Computed values

Task: estimate the HSE06 hybrid DFT result for LiHF in #69.
Answer: calculated min. direct gap 9.43 eV and calculated electronic band gap Eg with SOC included 9.39 eV

Task: estimate the r2SCAN meta-GGA result for GaZnSr₂N in #11.
Answer: G 19.5 GPa, modulus of elasticity 50.9 GPa, Poisson coefficient 0.30, ρ_calc 4.51 g/cc, bulk modulus B 42.2 GPa and elastic anisotropy (universal index) 1.6

Q: What does r2SCAN+U give for Cr₂BiCaO₆ in #31?
A: The relative change in magnetic moment per unit volumetric strain, (dM/M)/(dV/V) is 0.66 and the bulk modulus B is 189 GPa.

Q: What does r2SCAN meta-GGA give for Zn₅Pt₂Mg in #71?
A: The L* (CIELAB colour) is 84, the CIELAB a* (+ red, − green) is 0.00, the CIELAB b* is 8 and the CIELAB chroma is 8.

Q: What does r2SCAN meta-GGA give for OsTiGe in #46?
A: The per-atom electron population of the occupied Ti(3d) states is 2.9, the mean energy of the filled titanium 3d states measured from the Fermi level is -2.39 eV, the per-atom electron population of the occupied Os(5d) states is 7.1, the mean energy of the filled osmium 5d states measured from the Fermi level is -3.03 eV, the per-atom electron population of the occupied Ge(4s) states is 1.3 and the mean energy of the filled germanium 4s states measured from the Fermi level is -10.09 eV.

Task: estimate the HSE06 hybrid DFT result for Ti₄La₅O₁₅ in #14.
Answer: calculated min. direct gap 0.53 eV

Task: estimate the r2SCAN meta-GGA result for CoMg₂Sc in #99.
Answer: worst-axis ρ0λ 22.1 ×10⁻¹⁶ Ω m² and current spin polarization 47 %

Task: estimate the r2SCAN+rVV10 result for C₅H₈N₂O in #2.
Answer: ratio of bulk to shear moduli (K/G) 1.49, speed of sound (longitudinal) 4.40 km/s, transverse wave speed cT 2.61 km/s, average sound velocity 2.89 km/s, Debye temp. 421 K and minimum lattice thermal conductivity 1.3 W/(m K)

Q: What does r2SCAN meta-GGA give for Cu₃Ni in #166?
A: The worst-axis ρ0λ is 7.98 ×10⁻¹⁶ Ω m².

Q: What does r2SCAN+U give for Bi2FeO6 in P321?
A: The mean Bi Bader volume is 14.2 Å3, the mean Fe Bader volume is 7.4 Å3 and the mean O Bader volume is 13.4 Å3.

Q: What does r2SCAN meta-GGA give for Al₁₀Mn₂U in #63?
A: The net magnetization is 0.00 μ_B/atom.

Task: estimate the r2SCAN+U result for Mo₆LiCl₁₃ in #2.
Answer: shortest Li–Cl distance 2.39 Å and shortest Mo–Cl distance 2.43 Å

Q: What does r2SCAN meta-GGA give for Ta4Nb3Au2 in C2/m?
A: The per-atom electron population of the occupied Ta(5d) states is 4.0, the mean energy of the filled tantalum 5d states measured from the Fermi level is -2.03 eV, the per-atom electron population of the occupied Nb(4d) states is 4.4, the mean energy of the filled niobium 4d states measured from the Fermi level is -1.99 eV, the per-atom electron population of the occupied Au(5d) states is 9.4 and the mean energy of the filled gold 5d states measured from the Fermi level is -5.62 eV.

Q: What does r2SCAN meta-GGA give for BaCaZn2Ge2 in P-3m1?
A: The reflectivity at 450 nm is 43 %, the reflectivity at 550 nm is 49 %, the reflectivity at 633 nm is 53 % and the reflectivity at 650 nm is 54 %.

Q: What does r2SCAN+U give for MgCo2F6 in R3?
A: The G is 31.9 GPa, the modulus of elasticity is 83.2 GPa, the Poisson coefficient is 0.30, the ρ_calc is 3.87 g/cc, the bulk modulus B is 69.7 GPa and the elastic anisotropy (universal index) is 0.15.

Q: What does HSE06 hybrid DFT give for AuNa₅O₂Se in #123?
A: The calculated Eg is 2.82 eV.